When Fe8MgY3 (space group No. 160) is calculated with r2SCAN, the average Bader volume per Y atom is 15.1 Å³, the average Bader volume per Mg atom is 6.5 Å³ and the average Bader volume per Fe atom is 17.8 Å³.